Computed values

| Crystal | Symmetry | System | Functional | Remark | Result |
|---|---|---|---|---|---|
| OH- and NH-terminated β-Si3N4(0001) (6.0 OH/nm², 6.0 NH/nm²) | - | reaction O-[C4H12NSi]* + HfCl4 → O-HfCl3* + [C4H12NSi]Cl at a full inhibitor layer of bis(dimethylamino)dimethylsilane (bound by SiMe2(NMe2)2 + H* → SiC4H12N* + C2H7N; 2.0 per nm²), less one molecule per cell,, 1.50 nm² supercell, gas pressure 10 Pa | transition-state theory on ωB97M-V//r2SCAN+rVV10 | not checked against measurements; the slab has a lower form; with estimated vibrations | log10 of the net rate per site in s⁻¹ at 150 °C, ignoring competing reactions -28.9; log10 of the net rate per site in s⁻¹ at 250 °C, ignoring competing reactions -20.8; log10 of the net rate per site in s⁻¹ at 350 °C, ignoring competing reactions -15.6 |
| zinc-blende BP | F-43m | C in an interstitial position | G0W0 from r2SCAN + r2SCAN relaxation energies | a lower state may be missing; not converged with the cell's size; not checked against measurements | ε(+1/0) − Ev 1.18 eV; ε(0/-1) − Ev 1.78 eV |
| adsorbate-free W(110) | - | Cl atom (bonded to 3 W of the surface) of reacted SiMe3Cl (split into C3H9Si (on W) and Cl (on W)), adsorbate coverage of 0.88 per nm² | RPBE ΔSCF on r2SCAN+rVV10 geometries | its lab check passed, but had no case like this; other products may be lower | BE(Cl 2p3/2) relative to the Fermi edge with single-line experimental calibration 199.67 eV |
| the gas-phase reaction ZrCl3(OiPr) → ZrHCl3 + Me2CO | - | - | ωB97M-V//PBE0-D3(BJ) | not checked against measurements; the saddle lies below the separated products; a structure keeps a stray imaginary mode | HTS − H_reactants at 298 K, single step 182.0 kJ/mol; single-step Gibbs free energy barrier at 298 K and 1 bar 184 kJ/mol; single-step Gibbs free energy barrier at 500 K and 1 bar 185 kJ/mol; single-step Gibbs free energy barrier at 700 K and 1 bar 187 kJ/mol |
| CaF2 | Fm-3m | interstitial N | DD-RSH-CAM | a lower state may be missing; this method missed its lab check on levels | ZPL energy for hole capture by the 0 charge state 6.79 eV; lattice relaxation energy for hole capture by the 0 charge state 2.47 eV; luminescence band maximum for radiative capture of a hole by the defect with charge 0 4.32 eV; photoluminescence linewidth at 300 K for recombination of a valence-band hole with the defect in charge state 0 1.02 eV |
| gas-phase reaction HF + Si(OCH3)(OSiH3)3 → Si(OH)(OSiH3)3 + CH3F | - | second reactant: a molecular model of a methoxy group; surface modeled: silica | PBE0-D3(BJ)//ωB97X-D3(BJ) | not checked against measurements | activation enthalpy at 298 K relative to the separated reactants on the singlet surface 252.4 kJ/mol |
| one Y atom on free-standing monolayer 1H-WS2 with two neighbouring S vacancies in the upper face | - | at the transition state for passing through | r2SCAN+rVV10 | - | E_def(sheet) 7.53 eV |
| magnesium-doped ZrO2, antipolar orthorhombic phase (Pbca), 3.12% of cation sites doped, 1.56% of oxygen sites vacant as compensation | - | coherent with the (111) plane of the polar phase at 0% biaxial strain, in its own most stable orientation, one SQS supercell (Zr31MgO63) | LDA | not checked against measurements | smallest of the three pseudocubic lattice parameters 4.998 Å; intermediate pseudocubic lattice constant 5.040 Å; max(apc, bpc, cpc) 5.211 Å |
| α-Al2O3 | R-3c | Co atom occupying an Al lattice site, lowest-energy structure taken separately for each charge | r2SCAN | the supercell may bias an open shell's anisotropy; not checked against measurements | lowest principal value of the force dipole tensor at defect charge q = +1, Fermi level at the top of the valence band (positive when it dilates the crystal) -2.2 eV; middle of the three eigenvalues of the elastic dipole P, charge state q = +1, Fermi level pinned at the VBM, P > 0 for expansion -2.2 eV; most positive principal value of the elastic dipole tensor for charge state +1, Fermi level pinned at the VBM (positive for an expansive defect) 5.2 eV |
| a-In–Ga–Zn–O with cation ratio In:Ga:Zn = 5:1:3 | - | O atom (bonded to 2 In and 2 Zn; 3.94 Å from the defect) at interstitial H (charge +1; as a hydroxyl; nearest metals Zn at 2.2 Å, Ga at 2.4 Å, In at 2.5 Å, In at 2.8 Å and In at 2.9 Å) | r2SCAN | such values missed their lab check; a learned potential made the glass | electric quadrupole coupling constant C_Q of the O-17 nucleus 3.09 MHz; quadrupolar asymmetry parameter ηQ 0.55 |
| gaseous MoCl2(OMe) | - | name: dichloro(methoxo)molybdenum | ωB97M-V//ωB97X-D3(BJ) | - | molybdenum 4d content of the orbital containing the added electron in the relaxed negative ion 67 %; chlorine 3p content of the orbital containing the added electron in the relaxed negative ion 16 %; molybdenum 5s content of the orbital containing the added electron in the relaxed negative ion 5 %; oxygen 2p content of the orbital containing the added electron in the relaxed negative ion 4 %; residual weight of the relaxed anion's extra-electron orbital after projecting out the occupied free-atom shells 5 %; rms radius of the added electron's orbital at the anion equilibrium geometry 1.6 Å |
| Ag in place of one Ir atom in the top plane of the Ir(111) surface | - | - | rev-vdW-DF2 | this method missed its lab check on pure metals | Ag-for-Ir substitution energy vs. solid silver and iridium 0.14 eV; segregation energy E_seg with respect to the same type of site at a depth of 4.4 Å (negative if this site is favoured) -1.39 eV |
| amorphous-phase Ga2O3 | - | O atom (bonded to 3 Ga; 1.95 Å from the defect) at an O vacancy (charge +2; the missing O was bonded to 3 Ga; nearest metals Ga at 2.2 Å, Ga at 2.4 Å, Ga at 2.7 Å, Ga at 3.4 Å and Ga at 3.5 Å) | r2SCAN | not checked against measurements; a learned potential made the glass; without the cell's charged background, about 0.2 eV higher per unit of positive charge; with the core hole its sign may differ | ΔEB(O 1s, initial state) with respect to the pristine-film O average 0.19 eV; initial-state chemical shift of the O 1s XPS binding energy from the same atom's defect-free value 0.32 eV |
| HfZrO4 | Pc | Ge on Hf's site, polar orthorhombic phase, Hf and Zr in alternate (001) planes, charge -1, spin 1/2, about C1 symmetry, nucleus: Zr with 7 O at 2.06 to 2.29 Å, 3.45 Å from the atom with the most spin | r2SCAN on HSE06 geometries | this charge is never the stable one; the sign means little, as η is near 1 | ⁹¹Zr quadrupole coupling constant CQ 18.4 MHz |
| As + Re system (two neutral atoms in free space) | - | unrestricted formalism, lowest electronic state obtained | scalar-relativistic Hartree-Fock | unlike r2SCAN's | net number of unpaired spins at a separation of 0.35 Å 2; net number of unpaired spins at a separation of 1.2 Å 2; net number of unpaired spins at a separation of 1.4 Å 2; net number of unpaired spins at a separation of 1.5 Å 2; net number of unpaired spins at a separation of 1.6 Å 2; net number of unpaired spins at a separation of 1.8 Å 2 |
| bare Cu(111) | - | ordered monolayer of the phosphonic acid C6H7O3P (R-PO(OH)2 → RPO3* + H2, R = phenyl), 3.64 molecules per nm², 1 per cell | rev-vdW-DF2 | - | number of adsorbate–surface bonds averaged over the molecules 4 per molecule; average O(molecule)–Cu(surface) bond distance 2.03 Å |
| 2H-AlN | - | Al on the N site, charge +3, spin 1/2, about C1 symmetry, nucleus: Al with 4 N at 1.87 to 1.91 Å, 4.68 Å from the atom with the most spin | HSE06 | this charge is never the stable one; the isotropic part lacks core polarization | ²⁷Al isotropic hyperfine coupling constant 24.1 MHz; axial part b of the aluminum-27 hyperfine interaction (A∥ = A_iso + 2b) 2.02 MHz |
| GaAs | F-43m | in shear on (001) along [110], other stresses relaxed | PBEsol | not checked against measurements | shear strain (engineering) at peak stress 28 % |
| a-InGaZnO4 (cooling rate 3 K/ps) | - | O atom (bonded to 1 In, 1 Ga and 2 Zn at 1.87 to 2.24 Å), defect-free quenched configuration #3 | LAK on r2SCAN geometries | such values missed their lab check; a learned potential made the glass | electric quadrupole coupling constant C_Q of the O-17 nucleus -3.30 MHz |
| B substituting for Si at the Σ5 (310)[001] symmetric tilt grain boundary in fluorite NiSi2 | - | substituting on the most open Si site, one solute atom per 0.92 nm² | r2SCAN | not checked against measurements | ΔE_seg from a substitutional site in bulk NiSi2 (negative = attractive) -0.98 eV |
| As + Y system (two neutral atoms in free space) | - | most stable electronic state found, E = 0 for the dissociated atoms | scalar-relativistic CCSD(T) | not checked against measurements | energy relative to the separated atoms at R = 1.6 Å 13.19 eV; energy relative to the separated atoms at R = 1.8 Å 4.444 eV; energy relative to the separated atoms at R = 2 Å -0.053 eV; energy relative to the separated atoms at R = 2.2 Å -2.028 eV |
| self-supporting (100)-cut sheet of orthorhombic HfO2 (polar space group Pmn2_1, No. 31) made up of 7 layers of cations | - | indices based on a 3.4 × 5.1 × 3.8 Å unit cell, bare surfaces | one-shot HSE06 on r2SCAN+rVV10 orbitals and geometries | not checked against measurements; it may have no barrier to the lower form; only metastable; the k-mesh can miss a band edge | ionisation energy I (mean of top and bottom faces) 6.34 eV; mean electron affinity of the two faces 1.67 eV; computed band-gap energy (counting any surface states) 4.67 eV |
| MoO2 adsorbed on the (110) facet of tetragonal-phase MoSi2 terminated by molybdenum and silicon | - | - | r2SCAN+rVV10//rev-vdW-DF2 | the same calculation in rev-vdW-DF2 missed its lab check | adsorbate binding energy (negative = attractive) -5.56 eV; energy of formation from Mo(s), H2O(g) and H2(g) -1.12 eV |
| the reaction CCHC(C)CHCCHC* → CHCCHC(C)CHC* + C* on Ru(10-11) | - | - | r2SCAN+rVV10//rev-vdW-DF2 | not checked against measurements | reaction energy E_rxn, non-interacting separate adsorbates -0.34 eV |